Simulation summary

PdP2 [C2/c] / DFT-r2SCAN (remark: doubtful: it includes the strain energy of another functional's geometry) / formation energy -0.48 eV/atom
Pb3Ge2Si [P3m1] / PET-OMAD-S (machine-learned potential) / formation energy 0.33 eV/atom
ordered TaAs0.5P0.5 [Amm2] / DFT-PBEsol / formation energy -0.72 eV/atom
KLaZr2O6 [I-42m] / MACE-MPA-0 (machine-learned potential) / formation energy -3.29 eV/atom
ZrO2 [P42/nmc] / SevenNet-0+D3(BJ) (machine-learned potential) / formation energy -3.41 eV/atom; vs experiment: ZrO2 (phase not stated): formation enthalpy = -1080 kJ/mol, or -3.731 eV/atom (298 K)
GeBiSbTe4 [Cm], two-dimensional crystal, 1 layer / PBE+rVV10L (remark: doubtful: it includes the strain energy of another functional's geometry) / formation energy -0.10 eV/atom
SnGe2Se3 [P3m1] / DFT-PBE (remark: doubtful: it includes the strain energy of another functional's geometry) / formation energy -0.28 eV/atom
layered hexagonal AlN / DFT-PBEsol / formation energy -1.42 eV/atom; vs experiment: AlN (P63mc): formation enthalpy = -318 kJ/mol (298.15 K)
CeRh2P2 [P4/nmm] / WC (remark: doubtful: it includes the strain energy of another functional's geometry) / formation energy -1.15 eV/atom
Zr2VRe3 [P63/mmc] / SevenNet-l3i5 (machine-learned potential) / formation energy -0.38 eV/atom
La3Te2S [I4/mmm] / r²SCAN+D3(BJ)-ATM / formation energy -2.02 eV/atom
Cd2Hg2Zn4P4Br3Cl [Fmm2] / PET-OMAD-S (machine-learned potential) / formation energy -0.39 eV/atom
ordered PbCd0.5Hg1.5SeTe2 [Cm] / LAK (remark: doubtful: it includes the strain energy of another functional's geometry) / formation energy -0.26 eV/atom
Ru2Pt5Ge2Si2 [P3m1] / MACE-MPA-0 (machine-learned potential) / formation energy -0.31 eV/atom
WCu [P4/mmm] / DFT-PBE / formation energy 0.37 eV/atom
Ni2GeSi [Pmm2] / DFT-PBEsol (remark: doubtful: it includes the strain energy of another functional's geometry) / formation energy -0.36 eV/atom
LaY3N4 [Pm-3m] / AM05 (remark: doubtful: it includes the strain energy of another functional's geometry) / formation energy -1.56 eV/atom
ordered CuGaS1.5Se0.5 [C2] / PW91 (remark: doubtful: it includes the strain energy of another functional's geometry) / formation energy -0.56 eV/atom
SnS2 [Pa-3] / DFT-PBE / formation energy -0.12 eV/atom; vs experiment: SnS2 (P-3m1): formation enthalpy = -167 kJ/mol, or -0.577 eV/atom (298 K)
ordered In0.25Ga0.25Al0.5P [Pm] / PET-OMat-S+D3(BJ) (machine-learned potential) / formation energy -0.43 eV/atom
ordered Al0.25Ga0.75Te, two-dimensional crystal / DFT-PBEsol / formation energy -0.24 eV/atom
HfTiNbN3 [I4mm] / DFT-PBEsol / formation energy -1.71 eV/atom
h-MgO [P63/mmc] / DFT-PBEsol / formation energy -2.70 eV/atom; vs experiment: MgO (Fm-3m): formation enthalpy = -603 kJ/mol (from combustion enthalpy of the element)
ordered Hf0.75Ti0.25Si0.5Ge0.5 [Fmmm] / DFT (LDA) (remark: doubtful: it includes the strain energy of another functional's geometry) / formation energy -0.50 eV/atom